crystal	space group	system	functional	remark	result
vacuum-separated ZrO2 (111) slab containing 5 cation planes and constructed from the non-centrosymmetric orthorhombic structure (space group Pca2_1)	-	polar along c, added Cl⁻/H⁺ ion pairs at 1 per 46 Å² cell, anion on the positive face and cation on the negative	PBEsol on r2SCAN+rVV10 geometries	not checked against measurements	surface energy per unit area (mean of both faces, relative to the crystal and free HCl at 0 K) 0.87 J/m^2; excess energy over the bulk monoclinic (P21/c) polymorph and free HCl molecules at 0 K 300.8 meV per cation; parent-crystal ΔE vs. bulk monoclinic (P21/c) 52.3 meV per cation; E_ads per charge pair put on the faces of the bare film by taking up HCl (negative if favourable) -2.406 eV
amorphous In-Ga-O with In:Ga = 3:1	-	O vacancy (charge +2)	DFT (r2SCAN)	not checked against measurements; a learned potential made the glass; without the cell's charged background, about 0.2 eV higher per unit of positive charge; with the core hole its sign may differ; some sites include a lasting rearrangement of the glass	initial-state O 1s binding energy shift (averaged over O atoms within 4 Å of the defect, relative to the same atoms in the defect-free structure, mean of 16 sites) 0.16 eV; minimum over 16 defect sites of the mean initial-state O 1s core-level binding-energy shift of O atoms within 4 Å of the defect, relative to the same atoms without the defect -0.11 eV; initial-state O 1s core-electron binding energy shift (ΔCEBE) from the same atoms in the defect-free host, averaged over O within 4 Å of the defect, maximum of 16 sites sampled 0.33 eV
CCHCH2CO(a) → CCHCHCO(a) + H(a) on the Ru(0001) facet	-	-	RPBE//rev-vdW-DF2	not checked against measurements	ΔE of reaction with adsorbates at infinite separation -0.33 eV
Zn2SnO4	P4122	Ge on Zn's site, on the 4a site with 6 O neighbours at a mean 2.13 Å, with the pure elements as reservoirs	rev-vdW-DF2 with HSE06 band edges	a lower state may be missing; not checked against measurements	E_form (E_F at midgap) -1.55 eV; lowest-formation-energy charge state at midgap 2 e
amorphous In-Ga-Zn oxide (In:Ga:Zn = 1:1:2)	-	O atom (bonded to 1 In, 1 Ga and 1 Zn; 3.26 Å from the defect) at an O vacancy holding one H (charge +1; as H on metal; the missing O was bonded to 1 In and 2 Zn; nearest metals Zn at 1.8 Å, Zn at 1.9 Å, In at 2.8 Å, Zn at 2.8 Å and Zn at 3.3 Å)	DFT (r2SCAN)	not checked against measurements; a learned potential made the glass; without the cell's charged background, about 0.2 eV higher per unit of positive charge; with the core hole its sign may differ	initial-state contribution to the O 1s binding energy shift from the average over O atoms in the defect-free film -0.10 eV; initial-state chemical shift of the O 1s XPS binding energy from the same atom's defect-free value 0.09 eV
amorphous phase of In-Ga-Zn-O with 4:2:3 cation stoichiometry	-	In atom (bonded to 5 O; 3.78 Å from the defect) at an O vacancy holding one H (charge -1; as H on metal; the missing O was bonded to 1 In, 1 Ga and 2 Zn; nearest metals In at 1.4 Å, In at 2.1 Å, In at 2.1 Å, Zn at 3.0 Å and Ga at 3.4 Å)	LAK on r2SCAN geometries	such values missed their lab check, which had only other elements; a learned potential made the glass; metals trap two of the electrons, and in HSE06 such forms are almost never as stable as charge +1	¹¹⁵In quadrupolar coupling constant C_Q -182 MHz
cyclo[C(CH2CH3)CH2CH2CH2CH] adsorbed on Si-terminated CoSi2(111)	-	-	rev-vdW-DF2	-	change in zero-point energy upon adsorption 0.01 eV; net Bader charge of the adsorbate 0.03 e; adsorption-induced work function shift Δφ for a surface area of 1.12 nm² per adsorbate -0.59 eV; upper end of the adsorbate's harmonic vibrational spectrum 3081 cm⁻¹
amorphous HfO2 surface bearing 6.7 OH groups per nm²	-	reaction O-H* + HfCp(NMe2)3 → O-Hf(C5H5)(NMe2)2* + HNMe2 (HfCp(NMe2)3 = (cyclopentadienyl)tris(dimethylamido)hafnium) at a full inhibitor layer of 1,3-dimethylimidazol-2-ylidene (bound by IMe + H* → C5H9N2*; 0.8 per nm²), supercell area 1.19 nm², p_gas = 10 Pa	transition-state theory on rev-vdW-DF2//r2SCAN+rVV10	not checked against measurements; from a constrained structure, not a true saddle; one patch of a glass that a learned potential made; the rate leaves out the wait in a deeper state, so may be far too fast; the top may be a constrained point on the way into the layer; with estimated vibrations	log10 of net reaction events per site per second at 150 °C, disregarding competing reactions 0.3; log10 of net reaction events per site per second at 250 °C, disregarding competing reactions -1.1; log10 of net reaction events per site per second at 350 °C, disregarding competing reactions -2.1